ScZn2 [Imma, orthorhombic] | r2SCAN | ΔEf: -0.41 eV/atom
ThPdBi [F-43m, cubic] | r2SCAN+rVV10 | ΔEf: -0.78 eV/atom
NaSbI4 [C2/m, monoclinic] | rev-vdW-DF2 | ΔEf: -0.63 eV/atom
Ni2AlSi [P4/mmm] | r2SCAN | ΔEf: -0.54 eV/atom
Rb3Ge2I2Br5 [Fmm2, orthorhombic] | r2SCAN+rVV10 | ΔEf: -1.23 eV/atom
K3Cu3P2 [R-3m, rhombohedral] | HSE06 | ΔEf: -0.41 eV/atom
LaRhN [P4/mmm, tetragonal] | r2SCAN | ΔEf: -1.00 eV/atom
LiZr3Fe8 [P-4m2] | r2SCAN | ΔEf: -0.07 eV/atom
RaGaSiH [P3m1, trigonal] | r2SCAN | ΔEf: -0.43 eV/atom
LuSeCl [P21/m] | PBE | ΔEf: -1.95 eV/atom
In2Sb [I4/mmm, tetragonal] | LDA | ΔEf: 0.00 eV/atom
MgTa2O3N2 [C2/m, monoclinic] | r2SCAN | ΔEf: -2.21 eV/atom